| Compound | Case | Method | Remark | Mean Br-Si ICOHP (added Br bonded to 1 Si) [eV] | Mean Br-Si bond order ICOBI (added Br bonded to 1 Si) |
|---|---|---|---|---|---|
| β-Si₃N₄(101̄0) with 4.5 NH₂ and 4.5 NH per nm², after replacing 0.8 NH₂ per nm² by Br | simulation cell with a 1.32 nm² cross-section parallel to the surface | r²SCAN+rVV10 | from a provisional projection | -5.64 | 0.75 |